First-principles data

At the harmonic transition-state theory on r²SCAN+rVV10//rev-vdW-DF2 level, the reaction RuCp(CO)2* → Ru(CO)2* + (Cp)* on Ru(0001) (remark: the same calculation in rev-vdW-DF2 missed its lab check on barriers; a ligand is bound by another atom than usual; a much lower path may exist; DFT didn't follow the whole path) shows a log10 of the site-normalized backward rate constant in s⁻¹ at unit coverages, 300 °C of 0.4.